Simulation summary

CsPH (P1), neutral vacant H site (3-fold site), 36 atoms per supercell, pure elements as reference by PET-OMat-S (machine-learned potential) -> ΔE_f 0.7 eV
TlAsTe2 (R3m), neutral As-on-Te antisite defect (site 1 of 2), 28 atoms per supercell, pure elements as reference by GGA-PBEsol -> ΔE_f 0.7 eV
ZnAl5S8 (I-4m2), neutral vacant S site (next to 3 Al and 1 Zn), 28 atoms per supercell, pure elements as reference by vdW-DF2 (remark: doubtful: it includes the strain energy of another functional's geometry) -> ΔE_f 2.3 eV
Zn3Ga3Al (R-3), neutral vacant Al site, 28 atoms per supercell, pure elements as reference by r²SCAN (remark: doubtful) -> ΔE_f 0.3 eV
InGa6P7 (R3), neutral P vacancy (site 3 of 3), 28-atom cell, from the pure elements by HSE06 (remark: doubtful: it includes the strain energy of another functional's geometry) -> ΔE_f 3.6 eV
TiSnPt2S8 (P3m1), neutral vacant Pt site (site 2 of 2), 36 atoms per supercell, pure elements as reference by r²SCAN+rVV10 -> ΔE_f 5.1 eV
Ba3Mn2WO9 (P-3m1), neutral Li interstitial defect, 30 atoms per supercell, pure elements as reference by WC (remark: doubtful: it includes the strain energy of another functional's geometry) -> ΔE_f 0.6 eV
La2Y3LuO9 (P3m1), neutral vacant Y site (site 3 of 3), 45 atoms per supercell, pure elements as reference by GGA-PBEsol -> ΔE_f 12.7 eV
V2CS (R-3m), neutral vacant S site, 28 atoms per supercell, pure elements as reference by r²SCAN -> ΔE_f 2.2 eV
YLuSc2O6 (R3), neutral Y self-interstitial, 40 atoms per supercell, pure elements as reference by HSE06 (remark: doubtful: it includes the strain energy of another functional's geometry) -> ΔE_f 6.0 eV
Hf2Ge (P-62m), neutral vacant Hf site (11-fold site), supercell of 27 atoms, under germanium-rich conditions by PET-OMat-S (machine-learned potential) -> ΔE_f 2.1 eV
ZnGa2S2Te2 (P1), neutral vacant S site (site 2 of 2), 35 atoms per supercell, pure elements as reference by GGA-PBEsol -> ΔE_f 2.5 eV
TaNb6In (Pm-3), neutral Nb-on-Ta antisite defect, 32 atoms per supercell, pure elements as reference by MACE-MPA-0 (machine-learned potential) -> ΔE_f 0.2 eV
Ga3Al5P8 (Amm2), neutral H interstitial, 32-atom cell, from the pure elements by r²SCAN+D3(BJ)-ATM -> ΔE_f 2.0 eV
HfCoP (Pnma), neutral vacant P site, 24 atoms per supercell, pure elements as reference by SOGGA (remark: doubtful: it includes the strain energy of another functional's geometry) -> ΔE_f 5.0 eV
Fe12CoGe3 (Pm-3m), neutral Co-on-Ge antisite defect, 32 atoms per supercell, pure elements as reference by PET-OMat-S (machine-learned potential) -> ΔE_f 0.1 eV